Simulation summary

RuNi2Al3 (space group P4/mmm) was studied in r²SCAN, where its ρ_ph(300 K) in the ab plane equals 7.756 μΩ-cm, its phonon-limited resistivity along the c axis at 300 K equals 13.48 μΩ-cm, its EPC constant λ equals 0.220 and its electronic mean free path ℓ at 300 K equals 17.16 nm.
intermetallic TaTiWMo (space group P4mm) was studied in r²SCAN, where its ρ_ph(300 K) in the ab plane equals 17.00 μΩ-cm, its phonon-limited resistivity along the c axis at 300 K equals 17.75 μΩ-cm, its EPC constant λ equals 0.918 and its electronic mean free path ℓ at 300 K equals 3.584 nm.
Within r²SCAN, cadmium antimonide (CdSb2) (space group P-3m1) is found to have a ρ_ph(300 K) in the ab plane of 26.10 μΩ-cm, a phonon-limited resistivity along the c axis at 300 K of 26.96 μΩ-cm, an EPC constant λ of 0.838 and an electronic mean free path ℓ at 300 K of 5.759 nm.
Within r²SCAN, copper lanthanum nitride (CuLa2N2) (space group I4/mmm) is found to have a ρ_ph(300 K) in the ab plane of 20.86 μΩ-cm, a phonon-limited resistivity along the c axis at 300 K of 26.57 μΩ-cm, an EPC constant λ of 0.317 and an electronic mean free path ℓ at 300 K of 8.893 nm.
intermetallic SrCu3Ag2 (space group P6/mmm) was studied in r²SCAN, where its ρ_ph(300 K) in the ab plane equals 16.43 μΩ-cm, its phonon-limited resistivity along the c axis at 300 K equals 6.026 μΩ-cm, its EPC constant λ equals 0.299 and its electronic mean free path ℓ at 300 K equals 12.41 nm.
intermetallic PtAg5 (space group P4/mmm) was studied in PBEsol, where its ρ_ph(300 K) in the ab plane equals 2.644 μΩ-cm, its phonon-limited resistivity along the c axis at 300 K equals 3.208 μΩ-cm, its EPC constant λ equals 0.150 and its electronic mean free path ℓ at 300 K equals 36.39 nm.
Within r²SCAN, intermetallic Sr2PtZn (space group R3m) is found to have a ρ_ph(300 K) in the ab plane of 13.83 μΩ-cm, a phonon-limited resistivity along the c axis at 300 K of 18.05 μΩ-cm, an EPC constant λ of 0.199 and an electronic mean free path ℓ at 300 K of 14.77 nm.
Within r²SCAN, tungsten niobium carbide (WNb3C3) (space group R3m) is found to have a ρ_ph(300 K) in the ab plane of 36.25 μΩ-cm, a phonon-limited resistivity along the c axis at 300 K of 60.03 μΩ-cm, an EPC constant λ of 0.504 and an electronic mean free path ℓ at 300 K of 4.118 nm.
Within r²SCAN, intermetallic TaNbZnNi (space group P4mm) is found to have a ρ_ph(300 K) in the ab plane of 35.23 μΩ-cm, a phonon-limited resistivity along the c axis at 300 K of 33.15 μΩ-cm, an EPC constant λ of 0.940 and an electronic mean free path ℓ at 300 K of 3.747 nm.
Within r²SCAN, fluorite-type CoSi2 (space group Fm-3m) (+1% biaxial strain in the (001) plane) is found to have a ρ_ph(300 K) in the ab plane of 9.162 μΩ-cm, a phonon-limited resistivity along the c axis at 300 K of 9.566 μΩ-cm, an EPC constant λ of 0.397 and an electronic mean free path ℓ at 300 K of 10.73 nm. As measured, unstrained CoSi2 (Fm-3m) has a resistivity of 15 μΩ cm (single crystal, 298 K, high residual resistivity from defects).
Within r²SCAN, scandium sulfide (Sc2S) (space group P-3m1) is found to have a ρ_ph(300 K) in the ab plane of 54.01 μΩ-cm, a phonon-limited resistivity along the c axis at 300 K of 45.61 μΩ-cm, an EPC constant λ of 0.352 and an electronic mean free path ℓ at 300 K of 3.411 nm.
Within r²SCAN, SrRuRhAs2 (space group I-4m2) is found to have a ρ_ph(300 K) in the ab plane of 34.74 μΩ-cm, a phonon-limited resistivity along the c axis at 300 K of 76.96 μΩ-cm, an EPC constant λ of 0.400 and an electronic mean free path ℓ at 300 K of 5.574 nm.